DFT-r2SCAN gives tetragonal MnPd2Au (P4/mmm, no. 123) (remark: metallic, and in good metals electrons carry most of the heat) a κ_e at 300 K (Wiedemann–Franz, PBEsol) of 200 W m-1 K-1, a K/μ of 2.66, a v_l of 4.34 km/s, a transverse elastic wave velocity v_t of 2.17 km/s, an average speed of sound of 2.44 km/s, a Debye temperature of 291 K and a minimum lattice thermal conductivity κ_min of 0.78 W m-1 K-1.
r2SCAN+rVV10 shifted to the HSE06 gap predicts that tetragonal NaLiBr2 (I-42d, no. 122) has a threshold energy for direct absorption of 1 per micrometer of 5.69 eV, a calculated absorption onset relative to the band gap of 0.05 eV, a threshold energy for direct absorption of 10 per micrometer of 6.28 eV, a direct absorption coefficient at 589 nm of 0.00 per μm and a photovoltaic efficiency limit of a 0.5 μm film from direct optical transitions of 0.0 %.
DFT-r2SCAN gives monoclinic Pd6Pt2Cu (C2/m, no. 12) a N(E_F) of 1.23 per eV per atom.
r2SCAN+SOC predicts that rhombohedral Y2Fe5Co12 (R-3m, no. 166) has a magnetic anisotropy constant K of 2.73 MJ/m³, a magneto-crystalline anisotropy energy E_MCA of 0.25 meV per magnetic atom, a magnetic anisotropy field H_K of 4.4 T, a magnetic hardness parameter κ of 1.19, an upper bound on (BH)_max of 485 kJ/m³ and a spin part of the magnetisation of 1.56 T.
DFT-r2SCAN gives hexagonal V4AuInC2 (P-6m2, no. 187) a bandwidth of hyperbolic dispersion of 0.00 eV and an average interband contribution to Im(ε) in the 800–2500 nm range of 40.
r2SCAN+rVV10 gives monoclinic Hg3SbBr3 (Pm, no. 6) a ΔE_f of -0.35 eV per atom.
DFT-r2SCAN predicts that rhombohedral Y4Rh3 (R-3m, no. 166) has a mean atoms-in-molecules (AIM) charge on Y of 1.52 e and a mean atoms-in-molecules (AIM) charge on Rh of -2.03 e.
r2SCAN+rVV10 gives monoclinic K2NpPuTe4 (P2/m, no. 10) a VB effective density of states at 300 K of 5.2e+19 per cm³, a ΔE to next VB (same spin) of 0.07 eV and an energy offset to the valence-band maximum of the other spin channel of 0.76 eV.